{"formula": "gaseous AlCl2(PH3)", "case": "name: dichloro(phosphine)aluminium", "xc": "ωB97M-V//ωB97X-D3(BJ)", "weight of Al-centered 3s orbitals in the fragmented anion's excess-electron orbital [%]": 53, "weight of Cl-centered 3p orbitals in the fragmented anion's excess-electron orbital [%]": 23, "weight of Al-centered 3p orbitals in the fragmented anion's excess-electron orbital [%]": 18, "fraction of the fragmented anion's excess-electron orbital lying outside the occupied free-atom shells [%]": 5, "root-mean-square (RMS) radius of the attached electron's orbital in the fragmented anion [Å]": 2.0}